Calculated properties

[r2SCAN meta-GGA] quartz (silicon dioxide) (P3₂21), Hf–C complex (Hf_Si–C_Si), in its lowest form at each charge (remark: not checked against measurements): charge-state transition level (+1/0) referenced to the VBM = 0.33 eV, pressure coefficient of the (+1/0) transition level relative to the valence band maximum = -104 meV/GPa, pressure dependence of the (+1/0) level depth below EC, d(EC − ET)/dP = 197 meV/GPa
[HSE06 hybrid DFT] monoclinic hafnia (P2₁/c), Cu–S complex (Cuᵢ–S_O), in its lowest form at each charge (remark: not checked against measurements): charge-state transition level (+2/+1) referenced to the VBM = 2.15 eV, pressure coefficient of the (+2/+1) transition level relative to the valence band maximum = -23 meV/GPa, pressure dependence of the (+2/+1) level depth below EC, d(EC − ET)/dP = 23 meV/GPa